{"formula": "beryllium cobalt oxide (BeCo2O3)", "sg": "No. 44", "case": "(001) biaxial strain, ε = -2%", "xc": "DFT-PBE", "unit-cell parameter a [angstrom]": 2.878, "b-axis lattice constant [angstrom]": 8.910, "cell parameter along the c axis [angstrom]": 4.484, "crystal density [g/cm3]": 5.051, "mean NN distance [angstrom]": 1.739, "shortest O nearest-neighbour distance [angstrom]": 1.637}
{"formula": "Cd3ZnS4", "sg": "Cm", "case": "+2.4% uniaxial strain along [100]", "xc": "optB88-vdW", "mh* (harmonic average over directions) [m0]": 0.358, "strain energy per atom [meV per atom]": 2.200, "uniaxial stress (tension positive) [GPa]": 1.272}
{"formula": "Hf3Ti3Al6C10", "sg": "P-3m1", "xc": "DFT-PBEsol", "formation energy [eV/atom]": -0.55}
{"formula": "Ta3NbS7Se", "sg": "P3m1", "case": "-3% biaxial strain in the (0001) plane", "xc": "PBE+D3(BJ)", "cell volume per atom [Å³ per atom]": 17.8}
{"formula": "ordered Hf0.5Zr0.5Se2", "sg": "No. 164", "case": "(0001) biaxial strain, ε = +2%", "xc": "DFT (LDA)", "remark": "without LO-TO splitting", "highest phonon wavenumber at q = 0 (without LO–TO splitting) [cm^-1]": 249}
{"formula": "hafnium tantalum nitride (HfTaN2)", "sg": "No. 5", "xc": "DFT-r2SCAN", "mean density of states in a window of roughly ±0.4 eV centred on EF [states/eV per atom]": 0.291}
{"formula": "ordered Ta0.5Nb0.5Al3", "sg": "No. 12", "case": "C2/m configuration, 50% heteroatomic pairs", "xc": "DFT-PBE", "calculated band-gap energy [eV]": 0.00}
{"formula": "Fe-Cd-In compound FeCdIn8", "sg": "No. 21", "xc": "DFT-PBEsol", "unit-cell parameter a [angstrom]": 6.892, "b-axis lattice constant [angstrom]": 10.51, "cell parameter along the c axis [angstrom]": 6.660, "crystal density [g/cm3]": 7.485, "mean NN distance [angstrom]": 2.701, "shortest In nearest-neighbour distance [angstrom]": 2.655}